First-principles data

| formula | space group | method | result |
|---|---|---|---|
| Y$_3$C$_2$ | R$\bar{3}$c, no. 167 | r²SCAN | formation enthalpy -0.34 eV/atom |
| TlAg$_2$F$_6$ | P2$_1$/c, no. 14 | r²SCAN | absolute local spin moment on Ag including SOC 0.32 Bohr magnetons; total spin mag. moment incl. SO coupling 0.98 μB per formula unit |
| YbZn$_2$P$_2$ | P$\bar{3}$m1, no. 164 | r²SCAN | resistivity–mean free path product along the worst axis 265 ×10⁻¹⁶ Ω m² |
| Co$_5$Rh | Amm2, no. 38 | r²SCAN | average QTAIM charge of Co 0.09 e; average QTAIM charge of Rh -0.45 e |
| YbMn$_2$Ge$_2$ | I4/mmm, no. 139 | r²SCAN | Im ε$_{inter}$ at ħω = 0.5 eV 37; Im ε$_{inter}$ at ħω = 0.75 eV 24; Im ε$_{inter}$ at ħω = 1 eV 10; Im ε$_{inter}$ at ħω = 1.25 eV 9.5; Im ε$_{inter}$ at ħω = 1.5 eV 13; Im ε$_{inter}$ at ħω = 2 eV 18 |
| Fr2WBr6 | No. 225 | r²SCAN+U+rVV10 | DOS effective mass m$_d$* of the conduction band 7.2 m_e; 300 K effective density of conduction-band states N$_C$ 4.8e+20 cm^-3; energy offset of the next same-spin conduction band 1.00 eV; effective hole mass 4.9 m_e; m*$_{DOS}$,h 4.6 m_e; effective density of states for holes at T = 300 K 2.4e+20 cm^-3 |
| Sc$_4$TiAl$_3$ | P4/mmm, no. 123 | r²SCAN | bulk elastic modulus 80 GPa |
| PbCrVO5 | C2/c | r²SCAN+U shifted to the HSE06 gap | static refractive index n(0) 2.25; high-frequency dielectric constant 5.06; refractive index at 589 nm 2.35; birefringence Δn at long wavelengths 0.078; 589 nm birefringence 0.092; constringence 16 |
| In$_2$Ga$_5$Sn$_2$ | C2/m, no. 12 | r²SCAN | number of electrons in occupied 5s states per In atom 1.3; occupied In 5s band center relative to the Fermi level -4.45 eV; number of electrons in occupied 5p states per In atom 1.6; occupied In 5p band center relative to the Fermi level -4.16 eV; number of electrons in occupied 4s states per Ga atom 1.2; occupied Ga 4s band center relative to the Fermi level -5.77 eV |
| Sc3Ru2In3 | P-62m | r²SCAN | Sc 3d contribution to N(E$_F$) in states per eV per Sc atom 0.66; Ru 4d contribution to N(E$_F$) in states per eV per Ru atom 0.80; In 5s contribution to N(E$_F$) in states per eV per In atom 0.039; In 5p contribution to N(E$_F$) in states per eV per In atom 0.51 |
| AgAu2GeTe4 | I-42m | r²SCAN+rVV10 | ratio of absorption cross-section to particle volume for a small sphere suspended in water at wavelengths of 400 to 700 nm 13 μm²/μm³; ratio of absorption cross-section to particle volume for a small sphere suspended in water at wavelengths of 700 to 1350 nm 11 μm²/μm³ |
| CeAg3I8 | No. 166 | r²SCAN+rVV10 | occupied I 5p band center relative to the Fermi level -2.10 eV |
| GaIF | P$\bar{1}$, no. 2 | r²SCAN+rVV10 | formation enthalpy -1.49 eV/atom |
| Rb$_2$PaWO$_6$ | Fm$\bar{3}$m, no. 225 | r²SCAN | real part of the dielectric constant at a wavelength of 633 nm 2.3; imaginary part of the dielectric function at 633 nm 1.0 |
| BaAg2PdF6 | C2/m | r²SCAN + spin-orbit coupling | r2SCAN gap with SOC 1.48 eV |
| CaCrO2Br | C2/m | HSE06 | computed band gap E$_g$ 4.00 eV |
| TaFeRuGe | F$\bar{4}$3m, no. 216 | r²SCAN | total magnetic moment per atom 0.00 μB per atom |
| Cs$_3$AuPb$_4$ | Pmmn, no. 59 | r²SCAN | formation enthalpy -0.40 eV/atom |
| TiTaPt$_2$ | P4/mmm, no. 123 | r²SCAN | average volume per atom 15.8 Å³ per atom |
| spinel cadmium ferrite | - | r²SCAN+U | total magnetic moment per atom 0.00 μB per atom |
| CoScTe | F$\bar{4}$3m, no. 216 | r²SCAN | G-modulus 74.1 GPa; Young's modulus 184 GPa; transverse contraction ratio 0.25; density ρ 7.05 g/cm³; modulus of hydrostatic compression 121 GPa; Ranganathan–Ostoja-Starzewski anisotropy index 0.13 |
| TlSe-type thallium indium disulfide | I4/mcm, no. 140 | r²SCAN+rVV10 | number of electrons in occupied 6s states per Tl atom 1.8; occupied Tl 6s band center relative to the valence band maximum -4.44 eV; number of electrons in occupied 6p states per Tl atom 0.9; number of electrons in occupied 5s states per In atom 0.9; occupied In 5s band center relative to the valence band maximum -6.42 eV; number of electrons in occupied 5p states per In atom 1.5 |
| Ta$_3$Co | Pm$\bar{3}$n, no. 223 | r²SCAN | average Bader volume of Ta 16.2 Å³; average Bader volume of Co 16.0 Å³ |
| C$_{10}$H$_{10}$O$_2$ | P$\bar{1}$, no. 2 | HSE06 | computed band gap E$_g$ 3.11 eV |